Computed values

r2SCAN+D3(BJ) run on LiH3NI [P21] finished: hole mass (harmonic mean over directions) = 1.133 m_e
DFT (PBEsol) run on CaMgSn2O6 [Pmn21], on the lattice of CaMgTi2O6 (remark: doubtful) finished: hole mass (harmonic mean over directions) = 2.087 m_e
DFT (PBEsol) run on delafossite ScCuO2 [R-3m], +4.5% biaxial strain parallel to (0001), zero out-of-plane strain (remark: doubtful) finished: hole mass (harmonic mean over directions) = 1.029 m_e
DFT (PBEsol) run on LiLa2TaO6 [P21/c] (remark: doubtful) finished: hole mass (harmonic mean over directions) = 1.470 m_e
DFT (PBEsol) run on Ba2AsH [P4/nmm] finished: hole mass (harmonic mean over directions) = 0.336 m_e, shear modulus (Hill average) = 19.55 GPa, Young's modulus (Hill average) = 49.70 GPa, elastic constant C11 = 62.15 GPa, elastic constant C12 = 24.55 GPa
rVV10 run on C10H6Te2 [P-1], ε_biax = -1.2% in the (001) plane finished: hole mass (harmonic mean over directions) = 1.383 m_e, energy relative to the unstrained cell = 0.151 meV/atom, mean in-plane stress, positive in tension = -0.382 GPa
r2SCAN meta-GGA run on GaSiGe2C3N [Pm] finished: hole mass (harmonic mean over directions) = 0.545 m_e
HSE06+D3 run on C2H6Zn [P21/c] (remark: doubtful) finished: hole mass (harmonic mean over directions) = 2.779 m_e
HSE06 hybrid DFT run on KPH [P1], +1.5% uniaxial strain along [100] (remark: doubtful) finished: hole mass (harmonic mean over directions) = 2.144 m_e
DFT (PBEsol) run on Cd2HgS3 [Imm2] finished: hole mass (harmonic mean over directions) = 0.159 m_e, shear modulus (Hill average) = 17.00 GPa, Young's modulus (Hill average) = 46.62 GPa, Poisson's ratio (Hill average) = 0.371, longitudinal speed of sound in a polycrystal = 3.796 km/s
DFT (PBEsol) run on CdZn3O4 [Cm], on the lattice of MgZn3O4 finished: hole mass (harmonic mean over directions) = 0.257 m_e
r2SCAN meta-GGA run on Ga2AlAs3 [Cm] finished: hole mass (harmonic mean over directions) = 0.163 m_e